DFT results

ordered Ge0.5Si3.5C (R3m), V_C^0 center (next to 3 Ge and 1 Si), supercell size: 30 atoms, reference: pure elements; r²SCAN; energy of formation 0.2 eV
In2S (R-3m), V_S^0 center, In-rich case, periodic cell with 24 atoms; PET-OMAD-S (machine-learned potential); energy of formation 0.5 eV
As4In7P3 (Imm2), Cu_i^0 center, supercell size: 28 atoms, reference: pure elements; r²SCAN (remark: doubtful); energy of formation 1.7 eV
TaCrGaC (P-6m2), neutral Ga-on-Cr antisite, 32-atom cell, from the pure elements; MACE-MPA-0 (machine-learned potential); energy of formation 1.8 eV
Mo2NbS8V (Cm), neutral vanadium on the Mo site (site 1 of 2), supercell size: 24 atoms, reference: pure elements; HSE06+D3(BJ) (remark: doubtful: it includes the strain energy of another functional's geometry); energy of formation -0.7 eV
KS2Ti (R3m), V_K^0 center, supercell size: 28 atoms, reference: pure elements; r²SCAN; energy of formation 0.7 eV
AsIn6P4Sb (C2), V_P^0 center (site 1 of 4), supercell size: 36 atoms, reference: pure elements; r2SCAN+D3(BJ)-ATM; energy of formation 2.7 eV
Ga8Pd4Y (C2/m), V_Ga^0 center (14-fold site), supercell size: 26 atoms, reference: pure elements; rMS-RPBEl (remark: doubtful: it includes the strain energy of another functional's geometry); energy of formation 1.1 eV
Se8Ta3W (Cm), V_Se^0 center (site 4 of 8), supercell size: 36 atoms, reference: pure elements; r²SCAN (remark: doubtful: it includes the strain energy of another functional's geometry); energy of formation 2.3 eV
Cu2GeSTe2 (Cm), Cu_Ge^0 center, supercell size: 30 atoms, reference: pure elements; PET-OMat-S (machine-learned potential); energy of formation 0.3 eV
LaPd12Y3 (P4/mmm), La_Y^0 center (site 1 of 2), supercell size: 32 atoms, reference: pure elements; r2SCAN+SOC (remark: doubtful: it includes the strain energy of another functional's geometry); energy of formation 0.3 eV
B6Ba2O12Pb (R-3), Pb_Ba^0 center, supercell size: 42 atoms, reference: pure elements; HSE; energy of formation 4.8 eV
Se4SnZn2 (I-42m), V_Se^0 center, supercell size: 35 atoms, reference: pure elements; GGA-PBEsol; energy of formation 1.7 eV
Zr4N (Pm-3m), neutral Zr vacancy (12-fold site), 40-atom cell, N-rich; HSE (remark: doubtful: it includes the strain energy of another functional's geometry); energy of formation 1.3 eV
ordered W0.75Mo0.25N (Pmn2_1), V_Mo^0 center, supercell size: 32 atoms, reference: pure elements; PET-MAD-S 1.6 (machine-learned potential); energy of formation -2.1 eV
cubic Al3Zr, V_Zr^0 center, Al-rich case, periodic cell with 32 atoms; LDA; energy of formation -0.2 eV
HfPTe (C2/m), neutral P interstitial, 30-atom cell, from the pure elements; r2SCAN+SOC (remark: doubtful: it includes the strain energy of another functional's geometry); energy of formation 3.1 eV
Au4In4SbSn3 (P1), V_Au^0 center (next to 5 In and 3 Sn), supercell size: 36 atoms, reference: pure elements; SevenNet-0 (machine-learned potential); energy of formation 0.9 eV
Re2SSe7W2 (P1), V_Se^0 center (site 6 of 7), supercell size: 24 atoms, reference: pure elements; r2SCAN+rVV10; energy of formation 2.3 eV
MgPbS3Sn (P3m1), V_Pb^0 center, supercell size: 24 atoms, reference: pure elements; HSE; energy of formation 0.7 eV
MoTe8TiW2 (Pmm2), Cu_i^0 center, supercell size: 24 atoms, reference: pure elements; r2SCAN+rVV10; energy of formation 1.2 eV
SrAl2S4 (Cccm), neutral S vacancy (site 2 of 2), 28-atom cell, from the pure elements; optPBE-vdW; energy of formation 3.9 eV
IrRu5W2 (I4/mmm), Ru_W^0 center, supercell size: 32 atoms, reference: pure elements; GGA-PBEsol; energy of formation 1.1 eV
Co3Ga2Mn (P-3m1), V_Co^0 center (next to 5 Ga and 3 Mn), supercell size: 36 atoms, reference: pure elements; GGA-PBEsol; energy of formation 0.9 eV
Al2In3P4Sb (Cm), In_Al^0 center (next to 3 P and 1 Sb), supercell size: 30 atoms, reference: pure elements; GGA-PBEsol; energy of formation 0.2 eV
F2ORe, V_F^0 center (site 2 of 2) in a sheet, supercell size: 32 atoms, reference: pure elements; BLYP (remark: doubtful: it includes the strain energy of another functional's geometry); energy of formation 3.4 eV
BiSbSe5Sn2 (Cm), Sn_Bi^0 center, supercell size: 36 atoms, reference: pure elements; r2SCAN+D3(BJ) (remark: doubtful: it includes the strain energy of another functional's geometry); energy of formation -0.1 eV
2H-NbSe2, V_Se^0 center, Se-rich case, periodic cell with 24 atoms; r2SCAN+D3(BJ); energy of formation 2.3 eV
Al2AsIn3Sb4 (C2), V_Sb^0 center (next to 2 Al and 2 In), supercell size: 30 atoms, reference: pure elements; r²SCAN; energy of formation 3.3 eV
Al3N2P (Cm), V_Al^0 center (site 2 of 6), supercell size: 36 atoms, reference: pure elements; r2SCAN+rVV10 (remark: doubtful: it includes the strain energy of another functional's geometry); energy of formation 4.9 eV
Br5Cs2ITh (I4mm), I_Br^0 center (5-fold site), supercell size: 36 atoms, reference: pure elements; HSE; energy of formation 0.6 eV
IrNi14Ga (Amm2), neutral Ni vacancy (site 6 of 7), 48-atom cell, from the pure elements; GGA-PBEsol; energy of formation 1.3 eV